Ba3GeO [I4/mcm] by PBEsol → mean atomic volume 30.0 A^3/atom
Hf₄Zr₃C₇ [R3̄m, no. 166], neutral Zr on the Hf site (site 1 of 2), 42-atom cell by HSE06 → DOS near E_F (about ±0.4 eV) 0.107 states/eV per atom